Calculated properties

* thermal ALD of Cu on Cu(111) from Cu(hfac)2, then NH3, then H2, doses: 10 Pa for 2 s then 100 Pa for 10 s then 100 Pa for 10 s, with 5 s purges, hfac: hexafluoroacetylacetonate: a mean-field microkinetic model on rev-vdW-DF2 (worse than guessing on published processes) (remark: this model missed its lab check; the precursor already loosens a ligand as it lands; the model has no sink for the precursor's carbon, so any that stays limits growth; the precursor may go on decomposing, so the real window may end far lower; the window has gaps) lowest temperature of the ALD window (scanned from 50 to 400 °C) 50 °C
* thermal ALD of Co on Co(0001) from Co(acac)2, then O2, doses: 10 Pa for 2 s then 100 Pa for 10 s, with 5 s purges, acac: acetylacetonate: a mean-field microkinetic model on optB88-vdW//rev-vdW-DF2 (worse than guessing on published processes) (remark: this model missed its lab check; the growth of metal is probably false, as such processes give oxides; the model has no sink for the precursor's carbon, so any that stays limits growth; saturation is unsure, as dense layers rebuild the surface) lowest temperature of the ALD window (scanned from 50 to 400 °C) 275 °C